First-principles data

L12 TiAl3 (Pm-3m, #221), substitutional rhenium on the aluminum site, substitution level 1/24 by DFT-PBEsol -> substitution energy -0.4 eV